First-principles data

Q: What does r²SCAN with HSE06 band edges give for C on N's site in GaAl7N8 [Cm] (an ordered alloy, on the 2a site with 3 Al + 1 Ga neighbours at a mean 1.91 Å, in the growth that favours it most, with chemical potentials relative to the elements of 0 eV for C and -1.3 eV for N) (remark: the defect may not keep this charge in a larger cell; an unsure finite-size correction; not checked against measurements)?
A: The formation energy (charge +4, Fermi level at VBM) is 2.70 eV.

Q: What does r²SCAN with HSE06 band edges give for Sc$_{Cu}$ in cuprite (Cu$_2$O) (in the growth that favours it most, with chemical potentials relative to the elements of -7.3 eV for Sc and 0 eV for Cu) (remark: not checked against measurements)?
A: The formation energy (charge +2, Fermi level at VBM) is 2.09 eV, the formation energy (charge +1, Fermi level at VBM) is 3.60 eV, the formation energy (charge 0, Fermi level at VBM) is 5.42 eV and the defect formation enthalpy with the Fermi energy at midgap is 4.12 eV.

Q: What does r²SCAN with HSE06 band edges give for Ba on Zn's site in zinc-blende ZnS [F-43m] (in the growth that favours it most, with chemical potentials relative to the elements of -4.76 eV for Ba and -1.85 eV for Zn) (remark: not converged with the cell's size; not checked against measurements)?
A: The formation energy (charge +2, Fermi level at VBM) is 2.07 eV, the formation energy (charge +1, Fermi level at VBM) is 2.14 eV, the formation energy (charge 0, Fermi level at VBM) is 2.49 eV and the defect formation enthalpy with the Fermi energy at midgap is 2.49 eV.

Q: What does r²SCAN+rVV10 with HSE06 band edges give for interstitial Mo in Bi3SbTe6 [R-3m] (an ordered alloy, in the growth that favours it most, with chemical potentials relative to the elements of -0.48 eV for Mo) (remark: a lower state may be missing; the defect may not keep this charge in a larger cell; not checked against measurements)?
A: The formation energy (charge +5, Fermi level at VBM) is 2.06 eV, the formation energy (charge +4, Fermi level at VBM) is 1.53 eV, the formation energy (charge -1, Fermi level at VBM) is 3.66 eV, the formation energy (charge -2, Fermi level at VBM) is 4.63 eV and the formation energy (charge -3, Fermi level at VBM) is 5.41 eV.

Q: What does r²SCAN with HSE06 band edges + a polaron self-interaction correction give for Zr$_{Al}$ in Al$_3$GaP$_4$ [P-43m, No. 215] (an ordered alloy, in the growth that favours it most, with chemical potentials relative to the elements of -2.08 eV for Zr and -0.45 eV for Al) (remark: not checked against measurements)?
A: The formation energy (charge 0, Fermi level at VBM) is 2.71 eV.

Task: estimate the r²SCAN with HSE06 band edges result for Cl$_{C}$ in B$_4$C [Cm, No. 8] (on the 2a site with 4 B neighbours at a mean 1.56 Å, in the growth that favours it most, with chemical potentials relative to the elements of -1.49 eV for Cl and -0.55 eV for C) (remark: not converged with the cell's size; an unsure finite-size correction; not checked against measurements).
Answer: formation energy (charge +3, Fermi level at VBM) 1.52 eV

Q: What does r²SCAN+rVV10 with HSE06 band edges give for Au$_{i}$ in AlSb (in the growth that favours it most, with chemical potentials relative to the elements of -0.42 eV for Au) (remark: a lower state may be missing; not checked against measurements)?
A: The formation energy (charge +1, Fermi level at VBM) is 1.02 eV and the formation energy (charge -1, Fermi level at VBM) is 2.96 eV.

Task: estimate the r²SCAN with HSE06 band edges result for W$_{Ga}$ in AlAs$_8$Ga$_7$ [F-43m, No. 216] (an ordered alloy, on the 4a site with 4 As neighbours at a mean 2.46 Å, in the growth that favours it most, with chemical potentials relative to the elements of 0 eV for W and -0.75 eV for Ga) (remark: not converged with the cell's size; not checked against measurements).
Answer: formation energy (charge +2, Fermi level at VBM) 2.11 eV

Q: What does r²SCAN with HSE06 band edges give for Fe$_{i}$ in O$_3$W [P2$_1$/c, No. 14] (in the growth that favours it most, with chemical potentials relative to the elements of -0.79 eV for Fe) (remark: a lower state may be missing; an unsure finite-size correction; not checked against measurements)?
A: The formation energy (charge +5, Fermi level at VBM) is -9.10 eV.

Q: What does HSE06 give for La$_{Zr}$ in HfO$_4$Zr [Cmmm, No. 65] (with the pure elements as reservoirs) (remark: a hybrid suits this metal reservoir poorly; not checked against measurements)?
A: The formation energy (charge +1, Fermi level at VBM) is 3.38 eV.

Task: estimate the r²SCAN with HSE06 band edges result for Pt$_{Mg}$ in normal spinel Al$_2$MgO$_4$ (in the growth that favours it most, with chemical potentials relative to the elements of 0 eV for Pt and -5.14 eV for Mg) (remark: an unsure finite-size correction; not checked against measurements).
Answer: formation energy (charge +3, Fermi level at VBM) -1.50 eV

Task: estimate the r²SCAN+rVV10 with HSE06 band edges result for Ir on Ga's site in GaAlSb2 [P-4m2] (an ordered alloy, in the growth that favours it most, with chemical potentials relative to the elements of -1.59 eV for Ir and -0.41 eV for Ga) (remark: a lower state may be missing; not checked against measurements).
Answer: formation energy (charge +1, Fermi level at VBM) 3.02 eV, formation energy (charge 0, Fermi level at VBM) 3.46 eV and defect formation enthalpy with the Fermi energy at midgap 3.46 eV